Computed values

We ran r²SCAN+rVV10 on LaRuGe (P4/nmm) and found that its volume is 21.8 Å^3/atom.